Cu<sub>3</sub>(PO<sub>4</sub>)<sub>2</sub> (No. 2) by r²SCAN => Cu-projected mean phonon frequency 196 1/cm, P-projected mean phonon frequency 626 1/cm, O-projected mean phonon frequency 522 1/cm
AgSc<sub>5</sub>Te<sub>8</sub> (No. 216) by r²SCAN+rVV10 => Ag-projected mean phonon frequency 88 1/cm, Sc-projected mean phonon frequency 186 1/cm, Te-projected mean phonon frequency 98 1/cm
K<sub>2</sub>Zr(IO<sub>3</sub>)<sub>6</sub> (No. 148) by r²SCAN => K-projected mean phonon frequency 106 1/cm, Zr-projected mean phonon frequency 220 1/cm, I-projected mean phonon frequency 193 1/cm, O-projected mean phonon frequency 405 1/cm
CuSnF<sub>6</sub> (No. 15) by r²SCAN => Cu-projected mean phonon frequency 206 1/cm, Sn-projected mean phonon frequency 216 1/cm, F-projected mean phonon frequency 306 1/cm
LiSr3As2H (Pnma) by r²SCAN => Li-projected mean phonon frequency 342 1/cm, Sr-projected mean phonon frequency 109 1/cm, As-projected mean phonon frequency 124 1/cm, H-projected mean phonon frequency 827 1/cm
filled skutterudite ThFe<sub>4</sub>P<sub>12</sub> by r²SCAN => Th-projected mean phonon frequency 91 1/cm, Fe-projected mean phonon frequency 309 1/cm, P-projected mean phonon frequency 335 1/cm
α-Zr<sub>2</sub>O(PO<sub>4</sub>)<sub>2</sub> by r²SCAN => Zr-projected mean phonon frequency 233 1/cm, P-projected mean phonon frequency 652 1/cm, O-projected mean phonon frequency 502 1/cm
Y<sub>2</sub>SiO<sub>4</sub>S (No. 57) by r²SCAN => Y-projected mean phonon frequency 173 1/cm, Si-projected mean phonon frequency 595 1/cm, O-projected mean phonon frequency 486 1/cm, S-projected mean phonon frequency 226 1/cm
Ag<sub>2</sub>ScInSe<sub>4</sub> (No. 82) by r²SCAN+rVV10 => Ag-projected mean phonon frequency 71 1/cm, Sc-projected mean phonon frequency 224 1/cm, In-projected mean phonon frequency 121 1/cm, Se-projected mean phonon frequency 141 1/cm
Bi<sub>2</sub>ZnFeO<sub>6</sub> (No. 146) by r²SCAN+U => arithmetic mean of the phonon frequencies 275 1/cm, Debye temperature from the first moment of the phonon density of states 527 K, maximum phonon gap 19 1/cm, zero-point vibrational energy (ZPVE) 51.1 meV/atom, c<sub>V</sub>(298 K) 0.331 kJ/(kg K)
La6MnSn2S14 (P3) by r²SCAN => La-projected mean phonon frequency 105 1/cm, Mn-projected mean phonon frequency 132 1/cm, Sn-projected mean phonon frequency 149 1/cm, S-projected mean phonon frequency 221 1/cm
nadorite (PbSbO<sub>2</sub>Cl) by r²SCAN => Pb-projected mean phonon frequency 72 1/cm, Sb-projected mean phonon frequency 162 1/cm, O-projected mean phonon frequency 380 1/cm, Cl-projected mean phonon frequency 119 1/cm
α-alane (AlH<sub>3</sub>) by r²SCAN => Al-projected mean phonon frequency 305 1/cm, H-projected mean phonon frequency 1146 1/cm
MnPF (No. 2) by r²SCAN => arithmetic mean of the phonon frequencies 231 1/cm, Debye temperature from the first moment of the phonon density of states 442 K, maximum phonon gap 33 1/cm, zero-point vibrational energy (ZPVE) 42.9 meV/atom, c<sub>V</sub>(298 K) 0.635 kJ/(kg K)
Rb2Mn3Se4 (Ibam) by r²SCAN+rVV10 => Rb-projected mean phonon frequency 70 1/cm, Mn-projected mean phonon frequency 171 1/cm, Se-projected mean phonon frequency 132 1/cm
LaAs2P (Pm) by r²SCAN => La-projected mean phonon frequency 115 1/cm, As-projected mean phonon frequency 142 1/cm, P-projected mean phonon frequency 252 1/cm